Simulation summary

α-aluminum(III) oxide (R-3c, rhombohedral), Ba-on-Al substitution, charge -1, Ba relaxed off the site, no free-carrier scattering, averaged over directions; PBEsol (partly with r2SCAN force constants) + T-matrix and Boltzmann transport (remark: the same calculation in r2SCAN missed its lab check on dopants that give free carriers; the defect's scattering is probably a little low); threshold defect concentration (lowering the lattice thermal conductivity at 300 K by 10%): 1.5e+19 cm⁻³; threshold defect concentration (lowering the lattice thermal conductivity at 300 K by 50%): 2.5e+20 cm⁻³
bixbyite diindium trioxide, N-on-O substitution, neutral, 1 unpaired electron; r2SCAN + T-matrix and Boltzmann transport (remark: this method missed its lab check; leaves out scattering by the defect's spin or reorientation); threshold defect concentration (lowering the lattice thermal conductivity at 300 K by 10%): 1.9e+20 cm⁻³
ZB gallium monoarsenide, Au-on-Ga substitution, charge -2, no free-carrier scattering; PBEsol (partly with r2SCAN force constants) + T-matrix and Boltzmann transport (remark: the same calculation in r2SCAN missed its lab check on dopants that give free carriers; the defect's scattering is probably a little low; from a small supercell, whose images affect the defect strongly); threshold defect concentration (lowering the lattice thermal conductivity at 300 K by 10%): 4.7e+18 cm⁻³; threshold defect concentration (lowering the lattice thermal conductivity at 300 K by 50%): 1.2e+20 cm⁻³
diamond cubic elemental silicon (Fd-3m, cubic), interstitial Ni, neutral; r2SCAN + T-matrix and Boltzmann transport (remark: this method missed its lab check; rough, as an atom is too loosely held to be harmonic); threshold defect concentration (lowering the lattice thermal conductivity at 300 K by 10%): 5.2e+18 cm⁻³; threshold defect concentration (lowering the lattice thermal conductivity at 300 K by 50%): 8.5e+19 cm⁻³
4H-SiC (P63mc), Ru on C's site, 4H polytype, quasi-cubic (k) C site, neutral, averaged over directions; r2SCAN + T-matrix and Boltzmann transport (remark: this method missed its lab check); threshold defect concentration (lowering the lattice thermal conductivity at 300 K by 10%): 2.4e+18 cm⁻³; threshold defect concentration (lowering the lattice thermal conductivity at 300 K by 50%): 4.7e+19 cm⁻³
wurtzite aluminium nitride, Mn-on-Al substitution, neutral, 4 unpaired electrons, averaged over directions; r2SCAN + T-matrix and Boltzmann transport (remark: this method missed its lab check; leaves out scattering by the defect's spin or reorientation); threshold defect concentration (lowering the lattice thermal conductivity at 300 K by 10%): 4.5e+18 cm⁻³; threshold defect concentration (lowering the lattice thermal conductivity at 300 K by 50%): 7.5e+19 cm⁻³
zincblende Ge0.5Si0.5, Pb-on-Si substitution, ordered model, neutral; HSE06 (partly with r2SCAN force constants) + T-matrix and Boltzmann transport (remark: the same calculation in r2SCAN missed its lab check; the real, disordered material conducts heat much less well); threshold defect concentration (lowering the lattice thermal conductivity at 300 K by 10%): 6.7e+17 cm⁻³; threshold defect concentration (lowering the lattice thermal conductivity at 300 K by 50%): 2.8e+19 cm⁻³
beta-Ga2O3 (C2/m), N on O's site, threefold (two tetrahedral Ga neighbors) O site, charge +1, N relaxed off the site, no free-carrier scattering, averaged over directions; PBEsol (partly with r2SCAN force constants) + T-matrix and Boltzmann transport (remark: the same calculation in r2SCAN missed its lab check on dopants that give free carriers; the defect's scattering is probably a little low); threshold defect concentration (lowering the lattice thermal conductivity at 300 K by 10%): 9.2e+19 cm⁻³
monoclinic HfO2 (P21/c), interstitial Fe, charge +3, 3 unpaired electrons, no free-carrier scattering, averaged over directions; r2SCAN + T-matrix and Boltzmann transport (remark: this method missed its lab check on dopants that give free carriers; the defect's scattering is probably a little low; leaves out scattering by the defect's spin or reorientation; the host's anharmonic force constants fit less well than usual); threshold defect concentration (lowering the lattice thermal conductivity at 300 K by 10%): 3.5e+19 cm⁻³; threshold defect concentration (lowering the lattice thermal conductivity at 300 K by 50%): 5.5e+20 cm⁻³
boron nitride (F-43m, cubic), In-on-B substitution, neutral; r2SCAN + T-matrix and Boltzmann transport (remark: this method missed its lab check); threshold defect concentration (lowering the lattice thermal conductivity at 300 K by 10%): 2.8e+18 cm⁻³; threshold defect concentration (lowering the lattice thermal conductivity at 300 K by 50%): 5e+19 cm⁻³
wurtzite GaN (P63mc), Al on Ga's site, neutral, averaged over directions; PBEsol (partly with r2SCAN force constants) + T-matrix and Boltzmann transport (remark: the same calculation in r2SCAN missed its lab check); threshold defect concentration (lowering the lattice thermal conductivity at 300 K by 10%): 2.1e+19 cm⁻³; threshold defect concentration (lowering the lattice thermal conductivity at 300 K by 50%): 4.9e+20 cm⁻³
diamond (carbon), interstitial W, neutral; PBEsol (partly with r2SCAN force constants) + T-matrix and Boltzmann transport (remark: the same calculation in r2SCAN missed its lab check; from a small supercell, whose images affect the defect strongly); threshold defect concentration (lowering the lattice thermal conductivity at 300 K by 10%): 7.6e+17 cm⁻³; threshold defect concentration (lowering the lattice thermal conductivity at 300 K by 50%): 1.2e+19 cm⁻³
ZnInGaO4 (R3m), interstitial Li, ordered model, charge +1, no free-carrier scattering, averaged over directions; PBEsol (partly with r2SCAN force constants) + T-matrix and Boltzmann transport (remark: the same calculation in r2SCAN missed its lab check on dopants that give free carriers; the defect's scattering is probably a little low; the real, disordered material conducts heat much less well); threshold defect concentration (lowering the lattice thermal conductivity at 300 K by 10%): 7.9e+19 cm⁻³
zinc-blende InP (F-43m), Sn on In's site, charge +1, no free-carrier scattering; PBEsol (partly with r2SCAN force constants) + T-matrix and Boltzmann transport (remark: the same calculation in r2SCAN missed its lab check on dopants that give free carriers; the defect's scattering is probably a little low); threshold defect concentration (lowering the lattice thermal conductivity at 300 K by 10%): 4.8e+19 cm⁻³; threshold defect concentration (lowering the lattice thermal conductivity at 300 K by 50%): 8.7e+20 cm⁻³
zincblende boron monophosphide (F-43m, cubic), interstitial Na, charge +1, no free-carrier scattering; HSE06 (partly with r2SCAN force constants) + T-matrix and Boltzmann transport (remark: the same calculation in r2SCAN missed its lab check on dopants that give free carriers); threshold defect concentration (lowering the lattice thermal conductivity at 300 K by 10%): 6.4e+18 cm⁻³; threshold defect concentration (lowering the lattice thermal conductivity at 300 K by 50%): 9.5e+19 cm⁻³
rutile SnO2 (P42/mnm), Nb on Sn's site, charge +1, no free-carrier scattering, averaged over directions; PBEsol (partly with r2SCAN force constants) + T-matrix and Boltzmann transport (remark: the same calculation in r2SCAN missed its lab check on dopants that give free carriers; the defect's scattering is probably a little low; the change in the bonds probably reaches beyond the atoms calculated); threshold defect concentration (lowering the lattice thermal conductivity at 300 K by 10%): 6.9e+19 cm⁻³
periclase (magnesium monoxide), oxygen vacancies, neutral; PBEsol (partly with r2SCAN force constants) + T-matrix and Boltzmann transport (remark: the same calculation in r2SCAN missed its lab check; the change in the bonds probably reaches beyond the atoms calculated; a lower structure may have been missed; this charge state may not be the stable one); threshold defect concentration (lowering the lattice thermal conductivity at 300 K by 10%): 1.4e+20 cm⁻³